Calculated properties

r²SCAN+rVV10 predicts that a surface O atom (bonded to Si; accepting an H bond from N, accepting an H bond from O; 0.4 Å below the adsorbate-free surface's top heavy atom) beside reacted HNMe2 (turned into C2H8N (with H from the slab, with no bond to the surface)) on SiO2 (amorphous, 4.1 surface OH per nm²) (θ = 0.69 nm⁻²) (remark: one small patch, and a learned potential made the glass; the surface is metastable, as it has a lower form; other products may be lower) has a r(O-Si) of 1.58 Å, a length of the hydrogen bond accepted from oxygen, measured between H and the acceptor of 1.67 Å and a length of the hydrogen bond accepted from nitrogen, measured between H and the acceptor of 1.33 Å.